DFT results

According to r2SCAN with HSE06 band edges, Cl on O's site in Ca2VO4Cl (space group Pbcm) (site 8e at 0.46 0.23 0.62, in the growth that favours it most) (remark: further charges may be stable) has a ΔHf (EF = E_VBM + Eg/2) of 1.24 eV. At the r2SCAN with HSE06 band edges level, Ti_Nb in LuNbO4 (space group P2/c, No. 13) (in the growth that favours it most) shows a ΔHf (EF = E_VBM + Eg/2) of 0.11 eV. At the r2SCAN with HSE06 band edges level, Cl_O in hexagonal BaAl2O4 (space group P63, No. 173) (site 6c at 0.18 0.68 0.74, in the growth that favours it most) shows a ΔHf (EF = E_VBM + Eg/2) of 0.85 eV. At the r2SCAN+rVV10 with HSE06 band edges level, Cl_O in C12H12CaN2O8 (space group P21/c, No. 14) (site 4e at 0.3 0.57 0.54, in equilibrium with the phases into which the crystal would decompose) shows a ΔHf (EF = E_VBM + Eg/2) of 1.35 eV. According to r2SCAN with HSE06 band edges, Mg_W in wolframite-type MgWO4 (in the growth that favours it most) has a ΔHf (EF = E_VBM + Eg/2) of 5.32 eV. According to r2SCAN with HSE06 band edges, F_O in Hf3SnO8 (space group P2, No. 3) (site 2e at 0.28 0.21 0.82, in the growth that favours it most) has a ΔHf (EF = E_VBM + Eg/2) of -0.19 eV. At the r2SCAN with HSE06 band edges level, Hf vacancy in Sr7Hf(BO3)6 (space group R-3) (in the growth that favours it most) (remark: further charges may be stable) shows a ΔHf (EF = E_VBM + Eg/2) of 0.56 eV. According to r2SCAN with HSE06 band edges, Pr_Ca in Ca3HfZr2N6 (space group C2/m, No. 12) (site 2a at 0 0 0, in the growth that favours it most) (remark: further charges may be stable) has a ΔHf (EF = E_VBM + Eg/2) of -0.67 eV.